First-principles data

clean Cu(111) surface, Mg atom (bonded to 4 C, and to 4 Cu of the surface) of intact adsorbed MgCp2, adsorbed at an areal density of 1.14/nm²
functional: PBEsol ΔSCF on r2SCAN+rVV10 geometries
remark: not checked against measurements; partly dissociated, with a bond stretched by over 18%; at best metastable, as a reacted form is lower
core-level Mg 2p3/2 binding-energy shift (relative to Mg bonded to 10 C in gaseous MgCp2, after adding the adsorbate-free surface's work function): -1.69 eV

cubic In₂O₃, Liᵢ, 1×10²⁰ cm⁻³ of defects in the +1 charge state, neglecting phonon-carrier scattering
functional: r2SCAN + T-matrix and Boltzmann transport
remark: this method missed its lab check on dopants that give free carriers; the defect's scattering is probably a little low
mode-averaged phonon-defect scattering rate at ν = 0.5 THz: 0.0095 ns⁻¹
mode-averaged phonon-defect scattering rate at ν = 1 THz: 0.16 ns⁻¹
mode-averaged phonon-defect scattering rate at ν = 1.5 THz: 0.94 ns⁻¹
mode-averaged phonon-defect scattering rate at ν = 2 THz: 3.6 ns⁻¹
mode-averaged phonon-defect scattering rate at ν = 3 THz: 45 ns⁻¹
mode-averaged phonon-defect scattering rate at ν = 4 THz: 54 ns⁻¹

orthorhombic Zr-Al compound ZrAl [#63], Alᵢ
functional: RPBE + dilute-defect thermodynamics
remark: not checked against measurements
effective E_f of the defect in stoichiometric material at low T: 2.56 eV

gas-phase dissociation PH2(iPr) → PH2 + iPr
functional: B2GP-PLYP-D3(BJ)//ωB97X-D3(BJ)
remark: not checked against measurements
BDE at 0 K: 2.74 eV

antipolar orthorhombic (Pbca) HfO2 with Al on 12.5% of the cation sites and compensating vacancies on 3.12% of the O sites, with the dopants filling adjacent cation planes in turn, normal to the polar phase's b axis, σ = 0, Hf₂₈Al₄O₆₂ supercell
functional: DFT-PBEsol
remark: not checked against measurements
minimum pseudocubic lattice parameter: 4.940 Å
intermediate pseudo-cubic cell parameter: 5.015 Å
max(apc, bpc, cpc): 5.184 Å

monoclinic ordered Hf₀.₅Zr₀.₅O₂ [#7], V_Hf, polar orthorhombic phase, Hf and Zr in alternate (001) planes, charge -1, spin 1/2, about C1 symmetry, nucleus: Zr with 7 O at 2.07 to 2.42 Å, 3.26 Å from the atom with the most spin
functional: PBEsol on HSE06 geometries
remark: the state is in doubt
CQ(⁹¹Zr): -53.9 MHz
net spin within the atom's Voronoi cell: -0.003 electrons

rock salt Al0.67Sc0.33N with O on 12.5% of the anion sites and compensating vacancies on 4.17% of the cation sites, stress-free, one quasi-random Al30Sc16N42O6 cell
functional: r2SCAN+rVV10
remark: this method missed its lab check
total energy difference with respect to the wurtzite phase: 83.9 meV per formula unit

unsupported slab model of β-Ga₂O₃(010) built from 10 cation layers of the C2/m crystal, 12.2 x 3.0 x 5.8 Å reference cell for hkl, uncovered surfaces
functional: r2SCAN+rVV10
remark: not checked against measurements
average cation Bader charge in cation layer 1 from the surface (averaged over both surfaces): 1.89 e
average cation Bader charge in cation layer 2 from the surface (averaged over both surfaces): 1.92 e
average cation Bader charge in cation layer 3 from the surface (averaged over both surfaces): 1.95 e
average cation Bader charge in cation layer 4 from the surface (averaged over both surfaces): 1.95 e
average cation Bader charge in cation layer 5 from the surface (averaged over both surfaces): 1.95 e